Simulation summary

| Crystal | System | Theory | Theoretical energy gap [eV] |
|---|---|---|---|
| CoAg | film, in (112̄0) orientation,, thickness of about 8 Å, with substitution of the outermost Ag by Pd | PBE | 0.00 |